Calculated properties

hexagonal Sc$_2$GeN in P6$_3$/mmc
functional: r²SCAN
density: 4.78 g/cm³
energy above competing phases: 100 meV/atom
cohesive energy: 5.61 eV/atom
states at Fermi level: 0.26 per eV per atom

cubic MoZn$_3$ in Pm$\bar{3}$m
functional: PBEsol
density: 8.81 g/cm³
energy above competing phases: -41 meV/atom
states at Fermi level: 0.24 per eV per atom